| Crystal | System | Theory | Remark | Shortest bond length Ru-Ru [Å] | Longest bond length Ru-Ru [Å] | Bond length Ru-F (to the adsorbate) [Å] |
|---|---|---|---|---|---|---|
| adsorbate-free Ru (0001) facet | surface Ru atom (bonded to 9 Ru, and to F of the adsorbate; level with the adsorbate-free surface's top heavy atom; one of 2 alike) beside intact adsorbed SF4, at a coverage of 0.99/nm² | r2SCAN+rVV10 | at best metastable, as a reacted form is lower | 2.57 | 2.72 | 2.18 |